Calculated properties

HfZrV2Si2Ge2 in Pmm2, No. 25, superlattice with a 1 + 1 repeat by LDA → density of states N(E) averaged over approximately EF ± 0.4 eV 0.769 states/eV per atom
Pt2NiPdGe4 in Pm, 1 + 1 superlattice by LDA → density of states N(E) averaged over approximately EF ± 0.4 eV 0.284 states/eV per atom
LiNbNCl in P-6m2, No. 187 by AM05 (remark: doubtful) → density of states N(E) averaged over approximately EF ± 0.4 eV 0.433 states/eV per atom
CoPdNi2Ge2Si2 in Pmm2, No. 25, superlattice with a 2 + 2 repeat by PBEsol → density of states N(E) averaged over approximately EF ± 0.4 eV 0.283 states/eV per atom
WRe3 in P-6m2, No. 187 by LDA → density of states N(E) averaged over approximately EF ± 0.4 eV 0.973 states/eV per atom
cubic Laves phase HfNi2 by PBE → density of states N(E) averaged over approximately EF ± 0.4 eV 0.772 states/eV per atom
AgCu3Ni2Al2 in Pmm2, No. 25 by LDA → density of states N(E) averaged over approximately EF ± 0.4 eV 0.464 states/eV per atom
Fe2SiP in Pmc2_1, No. 26 by r²SCAN → density of states N(E) averaged over approximately EF ± 0.4 eV 0.549 states/eV per atom
CoPdNi in P3m1, No. 156 by PW91 → density of states N(E) averaged over approximately EF ± 0.4 eV 1.169 states/eV per atom, DOS spin polarization near EF -68.66 %, maximum atom-resolved spin moment 1.817 μ_B
Ru2Co2Zn2SiGe in P-4m2, No. 115, superlattice with a 2 + 2 repeat by LDA → density of states N(E) averaged over approximately EF ± 0.4 eV 0.469 states/eV per atom
Ni3SeS in P3, 3 + 3 superlattice by PBEsol → density of states N(E) averaged over approximately EF ± 0.4 eV 0.474 states/eV per atom
zinc monoxide (ZnO) in P4/nmm, No. 129 by r²SCAN+rVV10 (remark: doubtful) → density of states N(E) averaged over approximately EF ± 0.4 eV 0.035 states/eV per atom
Hf3Ta3Ti2 in Pmmm, No. 47, superlattice with a 1 + 1 repeat by RPBE → density of states N(E) averaged over approximately EF ± 0.4 eV 1.686 states/eV per atom, DOS spin polarization near EF 2.78 %, maximum atom-resolved spin moment 0.551 μ_B
MoWGe2Si2 in Cmmm, No. 65, superlattice with a 1 + 1 repeat by PBE → density of states N(E) averaged over approximately EF ± 0.4 eV 0.210 states/eV per atom
NiSi2 in Fm-3m by rSCAN → density of states N(E) averaged over approximately EF ± 0.4 eV 0.267 states/eV per atom
TaNbP2 in Imm2 by r²SCAN → density of states N(E) averaged over approximately EF ± 0.4 eV 0.209 states/eV per atom
HfZrS2Te2 in Pm, No. 6 by PBEsol → density of states N(E) averaged over approximately EF ± 0.4 eV 0.192 states/eV per atom
rutile vanadium(IV) oxide by PBE → density of states N(E) averaged over approximately EF ± 0.4 eV 0.502 states/eV per atom, DOS spin polarization near EF 89.73 %, maximum atom-resolved spin moment 0.839 μ_B
CoIr in R-3m, No. 166, superlattice with a 1 + 1 repeat by rSCAN (remark: not the ground state) → density of states N(E) averaged over approximately EF ± 0.4 eV 1.103 states/eV per atom, DOS spin polarization near EF -43.88 %, maximum atom-resolved spin moment 2.078 μ_B
Yb2RbTlS2Se2 in R3m, No. 160, superlattice with a 1 + 1 repeat by PBEsol+D3(BJ) (remark: doubtful) → density of states N(E) averaged over approximately EF ± 0.4 eV 0.661 states/eV per atom
Pd4SnPbGe2 in Pm, No. 6, superlattice with a 1 + 1 repeat by WC → density of states N(E) averaged over approximately EF ± 0.4 eV 0.302 states/eV per atom
fcc metallic silver by PBE → density of states N(E) averaged over approximately EF ± 0.4 eV 0.272 states/eV per atom, unscreened plasma energy averaged over polarisation directions 8.981 eV, mean ρ0 × λ over crystal directions 8.692 10⁻¹⁶ Ω m²; vs lab value: plasma energy = 8.88 eV (Drude fit to reflectance)
InGaSbBi in R3m, 1 + 1 superlattice by r²SCAN → density of states N(E) averaged over approximately EF ± 0.4 eV 0.092 states/eV per atom
ZrTaGe2Si2 in P2, 2 + 2 superlattice by MS2 → density of states N(E) averaged over approximately EF ± 0.4 eV 0.282 states/eV per atom
V2CP MAX phase in P63/mmc by WC → density of states N(E) averaged over approximately EF ± 0.4 eV 0.493 states/eV per atom
Ta3Ti3BSi2 in P-62m, No. 189, superlattice with a 1 + 1 repeat by PBEsol (remark: doubtful) → density of states N(E) averaged over approximately EF ± 0.4 eV 0.675 states/eV per atom
VCr in P4/nmm, No. 129, superlattice with a 2 + 2 repeat by PBEsol → density of states N(E) averaged over approximately EF ± 0.4 eV 0.835 states/eV per atom, unscreened plasma energy averaged over polarisation directions 7.202 eV, Drude plasma frequency for light polarized in the basal plane 7.309 eV, c-axis Drude plasma frequency 6.985 eV, mean ρ0 × λ over crystal directions 5.733 10⁻¹⁶ Ω m², basal-plane ρλ 5.559 10⁻¹⁶ Ω m²
TaWMo4 in Cmme, 2 + 2 superlattice by PBEsol → density of states N(E) averaged over approximately EF ± 0.4 eV 0.546 states/eV per atom
MnCrNi2As2 in Pmm2, No. 25, superlattice with a 1 + 1 repeat by MS2 → density of states N(E) averaged over approximately EF ± 0.4 eV 0.559 states/eV per atom, DOS spin polarization near EF -20.07 %, maximum atom-resolved spin moment 2.785 μ_B
IrPt in P-6m2, No. 187, superlattice with a 1 + 1 repeat by SCAN → density of states N(E) averaged over approximately EF ± 0.4 eV 1.473 states/eV per atom
NbWRe2P4 in Pmm2, No. 25, superlattice with a 1 + 1 repeat by revPBE → density of states N(E) averaged over approximately EF ± 0.4 eV 0.487 states/eV per atom
MoWN2 in P-6m2, 4 + 4 superlattice by PBE → density of states N(E) averaged over approximately EF ± 0.4 eV 0.460 states/eV per atom